{"compound": "bare Cu(111) versus methylated amorphous SiO2 (a model of SiOCH), with 2.8 Si-CH3 and 1.4 OH per nm²", "system": "initial uptake of RuO4 after the inhibitor pyridine (100 Pa; a layer with a one-molecule gap in each cell wherever it stays), precursor at 10 Pa", "method": "transition-state theory on rev-vdW-DF2//r²SCAN+rVV10 (no better than guessing on published processes)", "remark": "this method missed its lab check on sticking probabilities; first steps on ideal surfaces, not a film's selectivity; one patch of a glass that a learned potential made; the slab may have a lower form; this approach missed its lab check on selectivity; uptake on Cu(111) is rough; uptake on SiOCH may be too low", "orders of magnitude by which uptake on Cu(111) is faster than on SiOCH at 150 °C": 13.8, "orders of magnitude by which uptake on Cu(111) is faster than on SiOCH at 250 °C": 11.9, "orders of magnitude by which uptake on Cu(111) is faster than on SiOCH at 350 °C": 10.6}